When a Zn atom (bonded to 4 O at 1.88 to 2.05 Å) in InGaZnO4 in a low-density amorphous state at 5.53 g/cm³ (defect-free quenched configuration #8) is calculated with r2SCAN with semicore states (remark: such values missed their lab check; a learned potential made the glass), the ⁶⁷Zn quadrupole coupling C_Q (eQV_zz/h) is 23.9 MHz.